{"formula": "MoGeSi", "sg": "I4mm", "case": "+1.5% biaxial strain in the (001) plane", "xc": "PBEsol", "E_strain [meV/atom]": 8.414, "mean biaxial stress (tension positive) [GPa]": 6.343}
{"formula": "rhombohedral GaAu4La2Sb", "sg": "R-3m, #166", "case": "-1.2% biaxial strain in the (10-10) plane", "xc": "PBEsol", "E_strain [meV/atom]": 0.716, "mean biaxial stress (tension positive) [GPa]": -0.474}
{"formula": "monoclinic Ni8GeSi7", "sg": "Cm, #8", "case": "-1.6% biaxial strain in the (001) plane", "xc": "PBEsol", "remark": "doubtful", "E_strain [meV/atom]": 5.511}
{"formula": "orthorhombic Fe3Mn2", "sg": "Fmmm, #69", "case": "+2.4% uniaxial strain along [010], other dimensions held", "xc": "MEAM (force field)", "E_strain [meV/atom]": 5.606, "longitudinal stress in uniaxial tension (+) or compression (−) [GPa]": 6.082}
{"formula": "hexagonal RhHfGe", "sg": "P-62m, #189", "case": "-1% biaxial strain in the (0001) plane", "xc": "PET-OMat-S (machine-learned potential)", "E_strain [meV/atom]": 2.134, "mean biaxial stress (tension positive) [GPa]": -2.145}
{"formula": "orthorhombic CoMnP", "sg": "Pnma, #62", "case": "-0.75% biaxial strain in the (001) plane", "xc": "MACE-MPA-0 (machine-learned potential)", "E_strain [meV/atom]": 1.127, "mean biaxial stress (tension positive) [GPa]": -2.143}
{"formula": "Sr3Ru2O7", "sg": "I4/mmm", "case": "-3.6% uniaxial strain along [001], other dimensions held", "xc": "MACE-MPA-0 (machine-learned potential)", "E_strain [meV/atom]": 12.78, "longitudinal stress in uniaxial tension (+) or compression (−) [GPa]": -8.858}
{"formula": "orthorhombic Ga2SnO4", "sg": "Ama2, #40", "case": "+2.25% shear strain between [001] and [100]", "xc": "LDA", "E_strain [meV/atom]": 0.855, "shearing stress [GPa]": 0.844}
{"formula": "GeSi9", "sg": "R3m", "case": "+1.5% biaxial strain in the (0001) plane", "xc": "Tersoff (force field)", "E_strain [meV/atom]": 5.880, "mean biaxial stress (tension positive) [GPa]": 3.041}
{"formula": "tetragonal NbHfC2", "sg": "P4/mmm, #123", "case": "+4.5% biaxial strain in the (001) plane", "xc": "PET-OMat-S (machine-learned potential)", "E_strain [meV/atom]": 79.14, "mean biaxial stress (tension positive) [GPa]": 21.43}
{"formula": "trigonal ZnMgTe2", "sg": "P3m1, #156", "case": "+3% biaxial strain in the (11-20) plane", "xc": "revPBE", "E_strain [meV/atom]": 12.03, "mean biaxial stress (tension positive) [GPa]": 1.903}
{"formula": "tetragonal Ti2PbBaO6", "sg": "I4mm, #107", "case": "+2% biaxial strain in the (110) plane", "xc": "PBE", "E_strain [meV/atom]": 2.958, "mean biaxial stress (tension positive) [GPa]": 1.863}
{"formula": "HfWN2", "sg": "P-6m2", "case": "-2.4% uniaxial strain along [0001], other dimensions held", "xc": "PET-MAD-S 1.6 (machine-learned potential)", "E_strain [meV/atom]": 10.96, "longitudinal stress in uniaxial tension (+) or compression (−) [GPa]": -13.80}
{"formula": "orthorhombic CoFe2Mn", "sg": "Cmmm, #65", "case": "+4.5% biaxial strain in the (100) plane", "xc": "PBEsol", "remark": "doubtful", "E_strain [meV/atom]": 38.13}
{"formula": "monoclinic InSc3N4", "sg": "C2/m, #12", "case": "+0.75% uniaxial strain along [001]", "xc": "PET-OMat-S (machine-learned potential)", "E_strain [meV/atom]": 0.647, "longitudinal stress in uniaxial tension (+) or compression (−) [GPa]": 2.360}
{"formula": "monoclinic CoIrGeSi", "sg": "P21, #4", "case": "+1.5% uniaxial strain along [100]", "xc": "PBE", "E_strain [meV/atom]": 0.998, "longitudinal stress in uniaxial tension (+) or compression (−) [GPa]": 1.533}